{"compound": "Na2CaHfO4", "space_group": "C2/m", "method": "DFT-HSE06", "volume [Å³/atom]": 13}
{"compound": "SrMnBr4", "space_group": "P2/m", "method": "PBEsol+DMFT at 600 K", "magnetic ions' share of the states at the poorer edge of that gap [%]": 0.0}
{"compound": "barium manganese carbonate", "space_group": "#148", "method": "r²SCAN+U", "formation energy [eV/atom]": -2.2}
{"compound": "Pd2Be2ZnS5", "space_group": "#119", "method": "DFT-r2SCAN", "magnetic moment [μB/atom]": 0.0}
{"compound": "CdFeCsAs2", "space_group": "#129", "method": "DFT-r2SCAN", "largest atomic moment [μB]": 2.99, "magnetisation [T]": 0.00, "size of the spin polarisation at Fermi level [%]": 0.0, "lead of parallel spins over the best other order [meV per magnetic atom]": -307}
{"compound": "Mn3Ba2As4", "space_group": "#65", "method": "DFT-r2SCAN", "largest atomic moment [μB]": 3.97, "magnetisation [T]": 0.00, "lead of parallel spins over the best other order [meV per magnetic atom]": -433}
{"compound": "CrK4Se2Cl3", "space_group": "#166", "method": "DFT-r2SCAN", "remark": "the magnetic order is undecided", "magnetic moment [μB/atom]": 0.3}
{"compound": "Ac2O2S", "space_group": "P-3m1", "method": "DFT-r2SCAN", "calculated least direct gap [eV]": 3.56}